Task: estimate the PBE result for CuMnSb (I-4m2) (ε_[110] = +1%, uniaxial).
Answer: mean strain normal to the load axis -0.392 %